DFT results

DFT-r2SCAN gives the (11-20) facet of rhodium aluminum sulfide RhAl3S6 in R-3 (12.0-Å-thick slab) an ionization potential of 6.56 eV.
DFT (LDA) gives a Ge dopant on a Ga site (Ge_Ga) in intermetallic Mg9InGa2 in P4/mmm (sublattice concentration 1/8) (remark: doubtful: it includes the strain energy of another functional's geometry) a substitution energy E_sub of 0.00 eV.
r²SCAN+SOC predicts that the (010) surface of Hf2Au8Zn in Immm (9.8 Å film) has a near-Fermi-level density of states (DOS, window half-width ≈ 0.2 eV) of 0.400 states/eV per atom.
HISS predicts that intermetallic Ir5RhAl6(010) surface in Cmmm (19.0-Å-thick slab) has a vacuum work function of 5.27 eV.